ωB97M-V/SMD//B3LYP-D4 predicts that the aqueous cleavage of the Hf-O bond of Hf(OH)3-OTi(OH)3 (a cluster model of doped or mixed HfO2) by HF2⁻ (3 additional explicit water molecules, 1 M etchant, pathway in which the metal first binds the incoming group) (remark: this method missed its lab check; includes the metal's uptake of water; the metal may hold too few waters; forms with a further bridge, which can be much lower, were left out) has a free energy of the Hf–O bond-breaking transition state TS4 relative to the isolated reactants at 25 °C of -54.9 kJ/mol and a product-complex free energy at 25 °C, referenced to the free reactants of -91.9 kJ/mol.
r2SCAN-D4/SMD//B3LYP-D4 gives the aqueous cleavage of the Si-O bond of Si(OSiH3)2(OH)-OSiH3 (a cluster model of SiO2) by NH2OH (by its O) (3 further explicit waters, etchant at 1 mol/L, associative path) (remark: this method missed its lab check) an activation free energy at 25 °C (largest rise from the reactants or any earlier minimum) of 82.9 kJ/mol and a log10 of the per-bond transition state theory rate in s⁻¹ at 25 °C in 1 M etchant of -1.7.